First-principles data

formula & space group & case & functional & largest principal value of the lattice thermal conductivity tensor at room temperature (HSE06) [W/(m K)] & average lattice thermal conductivity without isotope scattering at room temperature from the Boltzmann transport equation using HSE06 [W/(m K)] & four-phonon scattering fraction for heat-carrying phonons at room temperature (BTE, HSE06) [%] & mean free path above which phonons carry half of the heat at room temperature (Boltzmann transport, HSE06) [nm] & κL along a at room temperature (HSE06, BTE) [W/(m K)] & b-axis lattice thermal conductivity at room temperature (HSE06, phonon BTE) [W/(m K)] \\
\hline
BaPbAl4O8 & No. 6 & temperature: 300 & HSE06 & 2.47 & 2.20 & 13.8 & 5.5 & 2.12 & 2.47 \\
Sr3UO6 & No. 14 & temperature: 300 & HSE06 & 1.69 & 1.64 & 23.4 & 11.5 & 1.69 & 1.64 \\